Simulation summary

Crystal; Space group; Case; Method; Remark; E_vac − E_CBM [eV]; observed
orthorhombic zinc chloride(100); -; 12.8 Å thick layer; GGA-PBEsol; -; 3.90; -
In2SeS; Cm; sheet, 1 layer; PBE+D3(BJ); doubtful; 4.36; -
wurtzite mercury telluride(10-10); -; 12.0 Å thick layer; HSE03; -; 4.32; HgTe (F-43m): electron affinity = 5.5 eV
Hf3S5Se; -; two-dimensional structure; DFT-LDA; doubtful; 5.47; -